DFT results

BaRuIrAs2 (100) surface (I-4m2, no. 119), 8.2 Å film by hybrid DFT (HSE06) (remark: doubtful: it includes the strain energy of another functional's geometry) → surface formation energy 1.2 J m⁻²
FePdP (P4/nmm), (100) surface, 9.0 Å film by r2SCAN+rVV10 → surface formation energy 1.6 J m⁻²
Hf2TaIr (110) surface (P4/mmm, no. 123), 4.6 Å film by HSEsol (remark: doubtful: it includes the strain energy of another functional's geometry) → surface formation energy 2.0 J m⁻²
Ir (R-3m), (10-11) surface, 11.7 Å film by hybrid DFT (HSE06) (remark: doubtful: it includes the strain energy of another functional's geometry) → surface formation energy 2.7 J m⁻²